- bare Rh(111) surface, surface Rh atom (bonded to 9 Rh, and to Co of the adsorbate; level with the adsorbate-free surface's top heavy atom) beside reacted Co(CO)3(NO) (split into C2CoNO3 (on Rh) and CO (on Rh)), coverage 1.01 per nm²: RPBE ΔSCF on r2SCAN+rVV10 geometries (remark: its lab check passed, but had no case like this; other products may be lower) Fermi-referenced Rh 3d5/2 XPS binding energy calibrated to a single measured peak 306.85 eV, Rh 3d5/2 chemical shift referenced to the substrate's own Rh 3d5/2 line -0.37 eV